Simulation summary

Task: estimate the ωB97X-D3(BJ) result for gaseous Ge(OH)(acac) (name: (acetylacetonato)(hydroxo)germanium).
Answer: net Hirshfeld charge on the Ge atom 0.29 e, Hirshfeld charge on the OH ligand -0.24 e and sum of Hirshfeld atomic charges over the acetylacetonate ligand -0.05 e

Task: estimate the ωB97X-D3(BJ) result for gaseous GeS2⁺ (doublet, cation of: germanium disulfide).
Answer: net Hirshfeld charge on the Ge atom 0.63 e, min. signed Hirshfeld charge on one S atom 0.12 e, most positive S net atomic charge by Hirshfeld partitioning 0.25 e, Hirshfeld spin population ρ_spin(Ge) -0.08, minimum stockholder (Hirshfeld) spin population at an individual S atom 0.29 and highest sulfur atomic spin population (Hirshfeld) 0.79

Task: estimate the ωB97X-D3(BJ) result for gaseous Ge(OH)(dmamp) (name: (1-dimethylamino-2-methyl-2-propoxo)(hydroxo)germanium).
Answer: net Hirshfeld charge on the Ge atom 0.23 e, Hirshfeld charge on the OH ligand -0.23 e and Hirshfeld charge on the 1-dimethylamino-2-methyl-2-propoxo ligand 0.00 e

Task: estimate the ωB97X-D3(BJ) result for gaseous GeH2(iBu) (name: dihydrido(isobutyl)germanium).
Answer: net Hirshfeld charge on the Ge atom 0.19 e, Hirshfeld charge on each terminal H atom bonded to the central Ge -0.07 e, Hirshfeld charge on the isobutyl ligand -0.05 e, Hirshfeld spin population ρ_spin(Ge) 0.78, Hirshfeld spin population on each terminal H atom bonded to the central Ge 0.05 and Hirshfeld spin population on the isobutyl ligand 0.11